compound, space group, system, functional, remark, result, expt.
tetragonal Cs2NiCl5, I4mm, "(100)-oriented surface, 18.0 Å film", PBEsol, -, largest spin moment on one atom 0.653 μB, -
monoclinic Mn2Ta2O7, C2/m, -, PBEsol, not the ground state, largest spin moment on one atom 4.162 μB, -
monoclinic AgCrP2S6, P2/c, "freestanding sheet, 1 layer", r²SCAN+rVV10, not the ground state, largest spin moment on one atom 2.887 μB, -
rhombohedral LaMnO3, -, -, HISS, -, largest spin moment on one atom 3.738 μB, "LaMnO3 (orthorhombic, Pnma): ordered moment = 3.87 μB (for Mn)"
hexagonal HoH3O3, P63/m, -, PBEsol, -, largest spin moment on one atom 3.902 μB, -
tetragonal Ca4BiTe2I, I4/mmm, "Si substituting for Bi, 1 in 4", r2SCAN, doubtful, largest spin moment on one atom 0.407 μB, -
rhombohedral CaSc2MoO6, R3, -, r2SCAN, -, largest spin moment on one atom 1.266 μB, -
orthorhombic Rb2CdPb, Cmcm, "In substituting for Pb, 1 in 8", r2SCAN, doubtful: the result may have an error that comes from the set-up or the analysis, largest spin moment on one atom 0.135 μB, -
monoclinic ScMnF5, C2/c, -, LDA, -, largest spin moment on one atom 4.854 μB, -
rhombohedral Rb2FeSe2O6, R-3m, -, r2SCAN, -, largest spin moment on one atom 3.599 μB, -
monoclinic FeCoTe4, P2/m, "freestanding sheet, 1 layer", HSE12, -, largest spin moment on one atom 3.526 μB, -
CoI2O6, P21, "(100) surface, 10.8 Å film", r2SCAN, -, largest spin moment on one atom 2.627 μB, -
tetragonal CaFeSn3, I4mm, "(100)-oriented surface, 7.1 Å film", r2SCAN, "doubtful: the cells may differ in a second way, such as a distortion that only some of them made, so their differences needn't come from the stated change", largest spin moment on one atom 2.698 μB, -
hexagonal Y2Fe3Si, P63/mmc, "(10-10)-oriented surface, 4.4 Å film", PBEsol, doubtful: the result may have an error that comes from the set-up or the analysis, largest spin moment on one atom 2.313 μB, -
trigonal Nd2CN2O2, P-3m1, -, PBEsol+SOC, -, "largest spin moment on one atom 2.790 μB; largest orbital moment on one atom, in size 2.344 μB", -
AgCoF4, Cmmm, "(010) surface, 7.2 Å film", r²SCAN+rVV10, not the ground state, largest spin moment on one atom 3.136 μB, -
CdSnZn2Te4, I-4, "Ga substituting for Cd, 1 in 4", PBE0, -, largest spin moment on one atom 0.225 μB, -
hexagonal Pd3Ni, P63/mmc, "(0001)-oriented surface, 8.8 Å film", r2SCAN, -, largest spin moment on one atom 1.236 μB, -
rhombohedral Li3CoO, R-3m, -, PBEsol, -, largest spin moment on one atom 1.994 μB, -
rhombohedral MgNi4O8, R-3m, -, PBEsol, -, largest spin moment on one atom 1.462 μB, -
akimotoite (MgSiO3), R-3, "W substituting for Si, 1 in 8", r2SCAN, "doubtful: differences from other cells or methods may come from unequal k-meshes, smearings or other settings", largest spin moment on one atom 1.053 μB, -
CoAs2O6, P-31m, "(10-11) surface, 9.1 Å film", PBEsol+SOC, not the ground state, "largest spin moment on one atom 2.618 μB; largest orbital moment on one atom, in size 0.190 μB", -
tetragonal K2NiBr5, I4mm, -, vdW-DF2, -, largest spin moment on one atom 0.641 μB, -
cubic K2NaUCl6, Fm-3m, -, r2SCAN, -, largest spin moment on one atom 2.906 μB, -
orthorhombic DySBr, Pmmn, "freestanding sheet, 1 layer", r²SCAN+D3(BJ), -, largest spin moment on one atom 4.933 μB, -
cubic PuS, Fm-3m, -, HSE06, -, largest spin moment on one atom 4.969 μB, -
monoclinic NiWO4, P2/c, "(110)-oriented surface, 10.6 Å film", r2SCAN, not the ground state, largest spin moment on one atom 1.666 μB, -
LiUN2, I41/amd, -, N12-SX, -, largest spin moment on one atom 1.023 μB, -
NdN, Fm-3m, "(110) surface, 3.5 Å film", HSE06, -, largest spin moment on one atom 2.836 μB, -
rhombohedral LiHoSe2, R-3m, "(11-20)-oriented surface, 4.0 Å film", PBEsol, -, largest spin moment on one atom 3.778 μB, -
tetragonal Fr2MoOCl5, I4mm, -, PBEsol+SOC, -, "largest spin moment on one atom 0.804 μB; largest orbital moment on one atom, in size 0.025 μB", -
cubic CrAsTe, P213, "(001)-oriented surface, 12.5 Å film", PBEsol, -, largest spin moment on one atom 2.930 μB, -